Computed values

formula; symmetry; case; theory; E_vac − E_CBM [eV]
Mg2SeTe; P3m1; (11-20) surface, 8.8 Å film; GGA-PBEsol; 3.46
In₄AlP₄Sb; Cm; (112̄0) surface, 6.3 Å film; HSE; 4.40
Sr2Au2PAs; P-6m2; (11-20) surface, 11.0 Å film; r2SCAN+SOC; 3.61
La₂SeF₂Cl₂; R3̄m; 2D sheet, 2 layers; vdW-DF2; 4.49
potassium tantalate (KTaO₃); R3̄; (101̄1) surface, 13.6 Å film; vdW-DF-C09; 1.22
YSc₂N₃; P2₁/m; (100) surface, 11.3 Å film; r²SCAN; 2.60
CsRbH2Cl4; I422; (100) surface, 14.3 Å film; DFT-LDA; 2.24
Na₂PdSe₂; Cmc2₁; (100) surface, 3.7 Å film; optB88-vdW; 3.01